Computed values

formula & symmetry & case & method & remark & ¹H HFC A_xx (principal value of smallest magnitude) [MHz] & ¹H hyperfine parameter A_2 (principal values ordered by magnitude) [MHz] & ¹H principal hyperfine coupling constant (largest in magnitude) [MHz] \\
\hline
wurtzite aluminum nitride & P63mc, hexagonal & Al monovacancy complexed with interstitial H (V_Al–H_i), charge +1, spin 3/2, about Cs symmetry, nucleus: H with 1 N at 1.02 Å, part of the defect, 2.61 Å from the atom with the most spin & HSE06 & a state with opposed spins is lower; the ground state is unsure & -1.78 & -1.85 & 4.05 \\